Calculations on a neutral Bi atom on Si's site in H-covered Si(001)-2×1 (2.36 nm² cell) with r2SCAN+rVV10 (remark: this method missed its lab check) yield a segregation energy from the ninth atomic layer to the second atomic layer (negative if favourable) of -0.30 eV, a segregation energy from the ninth atomic layer to the third atomic layer (between the dimer rows) (negative if favourable) of -0.21 eV, a segregation energy from the ninth atomic layer to the third atomic layer (under a dimer row) (negative if favourable) of 0.09 eV, a segregation energy from the ninth atomic layer to the fourth atomic layer (between the dimer rows) (negative if favourable) of -0.19 eV, a segregation energy from the ninth atomic layer to the fourth atomic layer (under a dimer row) (negative if favourable) of 0.21 eV and a segregation energy from the ninth atomic layer to the sixth atomic layer (negative if favourable) of 0.00 eV.
Calculations on a P substitutional on Te in alpha-arsenic(III) telluride (at the 4i position with 3 As nearest neighbours at 2.80 Å on average) with hybrid DFT (HSE06) (remark: this method missed its lab check) yield a highest stable defect charge state of 0.00 e and a lower end of the stable charge-state range of -1 e.
With RPBE//r2SCAN+rVV10, we obtain for the reaction ZrH4* → Zr vacancy + ZrH4(g) at a top Zr atom (originally bonded to already come out onto the surface, 6.4 Å from its site, and has 6 F) on fluorinated monoclinic ZrO2(-111), with 18.0 F per nm² (in a rebuilt form of the surface, 1.33 nm² cell) (remark: not checked against measurements; includes a rearrangement of the surface; the surface has many rebuilt forms, and lower ones may exist; the surface is metastable, as it has a lower form) a desorption energy (E_des) of the etch product of 1.79 eV.
With ωB97M-V//ωB97X-D3(BJ), we obtain for gas-phase Mo-atom loss from the Mo(PH3)⁺ cation to form PH3⁺ (remark: not checked against measurements) a 0 K dissociation energy of 4.48 eV.
Calculations on oxygen vacancy near the a-HfO2/a-SiO2 interface (1.5 Å into the amorphous SiO2 from interface 1, total charge +2, reaction: H in the O vacancy + H on a nearby anion → the vacancy + H2) with DFT (r2SCAN) (remark: one path at one site in one model; more than one step, with one saddle converged; the reactants have a lower arrangement; not checked against measurements) yield a forward activation energy of 1.12 eV.
With CCSD(T)//PBE0-D3(BJ), we obtain for the gas-phase reaction TeH(iBu) → Te + isobutane (remark: not checked against measurements; spin-orbit coupling is treated only roughly) a ΔH_298K for the reaction of 70.4 kJ/mol.
Calculations on the aqueous cleavage of the Si-N bond of Si(OH)3-NH2 (a cluster model of silicon nitride) by water (helped by ethylenediamine) (3 further explicit waters, etchant at 1 mol/L, associative path) with LC-ωPBE-D3(BJ)/SMD//B3LYP-D4 (remark: this method missed its lab check; in ωB97M-V/SMD it lies below a neighboring minimum, so is no barrier from that side) yield a free energy of the hydrogen-transfer transition state TS2 with respect to the isolated reactants at 25 °C of -4.1 kJ/mol.
Calculations on an I atom (bonded to Si of the surface) of reacted SiH2I2 (split into H2ISi (on Si) and I (on Si)) on bare Si(100), with buckled dimers (p(2×2)) (coverage 0.85 per nm²) with r2SCAN ΔSCF on r2SCAN+rVV10 geometries (remark: not checked against measurements; other products may be lower) yield an I 3d5/2 binding energy minus that of I bonded to Si in gaseous SiH2I2 of -1.94 eV, a ΔBE_initial(I 3d5/2) vs. I bonded to Si in SiH2I2(g) of 0.07 eV and a screening term in ΔE_B(I 3d5/2) relative to Si-bound I in SiH2I2(g) of -2.01 eV.